Calculated properties

Crystal  Symmetry  System  Functional  Remark  Result  experiment
CuGaCl4  C2/m  -  PBE+D3(BJ)  -  heat of formation -0.90 eV atom⁻¹  -
PrBi2O4I  P4/mmm  -  r²SCAN  -  net spin moment 0.24 Bohr magnetons per atom  -
AlBAsSb  R3m  -  rev-vdW-DF2  -  cell volume per atom 19.7 Å3/atom  -
Mg2Hg2Se3Te  #8  -  PBEsol+D3(BJ)  doubtful: it includes the strain energy of another functional's geometry  heat of formation -0.56 eV atom⁻¹  -
Ta2O5  I4/mmm  at 10 GPa  HSE06@PBE  -  calculated band-gap energy 3.67 eV  Ta2O5 (phase not stated) at ambient pressure: band gap = 4.0 eV
Co3Au3Sn2  #160  -  PBEsol  -  density of states N(E) averaged over approximately EF ± 0.2 eV 0.829 states/eV per atom; spin polarisation near the Fermi level -48.94 %; maximum local spin moment 1.583 Bohr magnetons  -
Cd6Se5Te  #8  +2.25% equibiaxial strain in (010)  Stillinger-Weber (force field)  -  strain energy per atom 8.884 meV/atom; average of the two in-plane principal stresses (tension taken as positive) 2.163 GPa  -
Mg2CdZn2S5  Imm2  -  MACE-MPA-0 (machine-learned potential)  -  min. optical phonon freq. at Γ (imag. as negative) 47.10 cm^-1  -
Ca3SnTi2O9  #65  -  MACE-MPA-0 (machine-learned potential)  without LO-TO splitting  highest-frequency Γ mode without LO–TO splitting 841 cm^-1  -
WSn2  #180  -  MACE-MPA-0 (machine-learned potential)  without LO-TO splitting  highest-frequency Γ mode without LO–TO splitting 154 cm^-1  -
Ge8Si7C  #8  -  LDA  -  lattice constant a 12.59 Å; lattice parameter b 3.805 Å; unit-cell edge length c 13.21 Å; ρ_calc 4.212 g/cm3; mean NN distance 2.265 Å; lattice angle β of the conventional cell 100.2 degrees  -
SnGeSiO6  P2  -  PBE  -  heat of formation -1.81 eV atom⁻¹  -